Within r2SCAN on r2SCAN+rVV10 geometries, an O atom (in CH2O; bonded to C, and to Si of the surface) of reacted HCHO (turned into CH3O2 (with OH from the slab, on Si)) on α-cristobalite SiO2(101) with 4.9 single silanols per nm² (coverage 0.61 per nm²) (remark: other products may be lower) is found to have an atoms-in-molecules (AIM) charge on O in the ground state of -1.42 e, a Bader charge on core-ionised O, counting the hole's positive charge of -0.79 e and a Bader electrons gained by the adsorbate upon core-hole creation (overestimates the charge transfer) of 0.27.
Within r²SCAN, a Rh interstitial in m-hafnium(IV) oxide (charge +3, atom: O with 1 Rh at 2.02 Å and 3 Hf at 2.13 to 2.22 Å, 2.0 Å from the defect) is found to have a QTAIM atomic charge of O in the ground state of -1.19 e and a shift in the QTAIM atomic charge of O from its value in the defect-free crystal of 0.10 e.
Ge on Al's site next to a vacancy of O in α-Al2O3 (R-3c) (charge -1) was studied in r²SCAN (remark: the vacancy's electrons may be shared out unevenly), where its q_Bader(O) for one atom 2.7 Å from the defect center equals -1.70 e, its O Bader charge averaged over 2 atoms located 2.8 Å from the center of the defect equals -1.69 e, its q_Bader(O) for one atom 2.9 Å from the defect center equals -1.68 e, its q_Bader(O) for one atom 3.1 Å from the defect center equals -1.70 e, its partial charge q from Bader analysis of one O atom 3.2 Å away from the defect center, the lower in signed value of 2 types there equals -1.72 e and its Bader charge of one O atom 3.2 Å from the defect center (higher value of the 2 types at that distance) equals -1.64 e.